Calculated properties

Crystal & System & Theory & Shortest distance from the molecule's H to the surface's Co [Å] & Height of the precursor's Ru above the undisturbed layer's top heavy atom [Å] & Net Bader charge of the adsorbed molecule [e] \\
\hline
wurtzite CoO(0001) with 5.7 bridging OH per nm² (a model of cobalt's native oxide) & bis(ethylcyclopentadienyl)ruthenium adsorbed on a full inhibitor layer of butylphosphonic acid (bound by BuPO3H2 → PC4H10O3* + H*; 2.8 per nm²), less one molecule per cell,, 1.40 nm² cell & r2SCAN+rVV10 & 2.76 & -1.7 & 0.01 \\